Simulation summary

With DFT (r2SCAN), we obtain for Pd4Sr2Ge3Sb (#115) a states at Fermi level with spin-orbit coupling of 0.45 per eV per atom.

Calculations on ZnAu2Pd3 (#65) with DFT (r2SCAN) yield a states at Fermi level with spin-orbit coupling of 0.21 per eV per atom.

Calculations on BaIr2Al5 (Immm) with DFT (r2SCAN) yield a states at Fermi level with spin-orbit coupling of 0.41 per eV per atom.

Calculations on Au2AgMn (#119) with DFT (r2SCAN) yield a states at Fermi level with spin-orbit coupling of 0.31 per eV per atom.

Calculations on In4AuPtBa2 (#38) with DFT (r2SCAN) yield a states at Fermi level with spin-orbit coupling of 0.52 per eV per atom.

With r2SCAN+rVV10, we obtain for PtTe5 (#12) a states at Fermi level with spin-orbit coupling of 0.34 per eV per atom.

Calculations on Pt5Sc (#189) with DFT (r2SCAN) yield a states at Fermi level with spin-orbit coupling of 0.80 per eV per atom and a cohesive energy with spin-orbit coupling of 5.60 eV/atom.

Calculations on AuPdYLa (#216) with DFT (r2SCAN) yield a states at Fermi level with spin-orbit coupling of 0.74 per eV per atom.

With DFT (r2SCAN), we obtain for Al2WV6 (#162) a states at Fermi level with spin-orbit coupling of 1.08 per eV per atom and a cohesive energy with spin-orbit coupling of 4.86 eV/atom.

Calculations on Ti2Zr2SbAs (#107) with DFT (r2SCAN) yield a states at Fermi level with spin-orbit coupling of 0.52 per eV per atom.

Calculations on TaFeCo2 (P4/mmm) with DFT (r2SCAN) yield a states at Fermi level with spin-orbit coupling of 0.62 per eV per atom and a cohesive energy with spin-orbit coupling of 5.38 eV/atom.

With DFT (r2SCAN), we obtain for W5V4Ti (#123) a states at Fermi level with spin-orbit coupling of 1.00 per eV per atom and a cohesive energy with spin-orbit coupling of 6.14 eV/atom.

With DFT (r2SCAN), we obtain for Bi2Ni2Pr (#129) a states at Fermi level with spin-orbit coupling of 0.42 per eV per atom.

With DFT (r2SCAN), we obtain for PtIr2Mg3Y2La (#38) a states at Fermi level with spin-orbit coupling of 0.50 per eV per atom and a cohesive energy with spin-orbit coupling of 4.67 eV/atom.

With DFT (r2SCAN), we obtain for Ca2AgAu3Zn4 (P-4m2) a states at Fermi level with spin-orbit coupling of 0.38 per eV per atom.

Calculations on PaPoO (#129) with r2SCAN+rVV10 yield a states at Fermi level with spin-orbit coupling of 0.74 per eV per atom.

With DFT (r2SCAN), we obtain for Bi2CuNi (#164) a states at Fermi level with spin-orbit coupling of 0.39 per eV per atom.

With r2SCAN+rVV10, we obtain for Y8Si3AsTe4 (R-3m) a states at Fermi level with spin-orbit coupling of 0.17 per eV per atom.

Calculations on NiAuSn4 (P4/mmm) with DFT (r2SCAN) yield a states at Fermi level with spin-orbit coupling of 0.44 per eV per atom.

With DFT (r2SCAN), we obtain for Sn2CuNiLa (#129) a states at Fermi level with spin-orbit coupling of 0.49 per eV per atom.

With DFT (r2SCAN), we obtain for La2PdSn3 (Pmm2) a states at Fermi level with spin-orbit coupling of 0.34 per eV per atom.

With DFT (r2SCAN), we obtain for ScHfPd2Al4 (Amm2) a states at Fermi level with spin-orbit coupling of 0.22 per eV per atom.

Calculations on LaPd3PtB (P6/mmm) with DFT (r2SCAN) yield a states at Fermi level with spin-orbit coupling of 0.30 per eV per atom.

Calculations on Au3Sb2 (#166) with DFT (r2SCAN) yield a states at Fermi level with spin-orbit coupling of 0.43 per eV per atom.